First-principles data

La$_2$SeS$_3$ (Pc, no. 7)
functional: DFT (r2SCAN)
energy of mixing from LaSe2 and LaS2 in the P21/c structure: 0.575 meV/atom